Computed values

Q: What does PET-MAD-S 1.6 (machine-learned potential) give for NbTi₂Ge (P2₁/m)?
A: The V/N is 16.3 Å³/atom.

Q: What does SG4 give for Sn₂ZrBaO₇ (C2)?
A: The V/N is 16.1 Å³/atom.